Simulation summary

- cubic perovskite Br₃CsPb, uniaxial strain ε = +2% along [110]: GGA-PBEsol lowest optical phonon at the zone centre (negative if imaginary) -25.26 cm⁻¹